Mg4TeSe2S in P-4m2, (114) surface / r²SCAN / ionisation energy: 6.00 eV
YAlO3 in Pnma, (121) surface / r²SCAN / ionisation energy: 6.65 eV